DFT results

According to r2SCAN meta-GGA, N2 Ta1 W1 (P-6m2, hexagonal) has a formation energy from the elements of -0.72 eV/atom.
At the r2SCAN meta-GGA level, Au1 Cu2 O4 (C2/m, monoclinic) shows a formation energy from the elements of -0.49 eV/atom.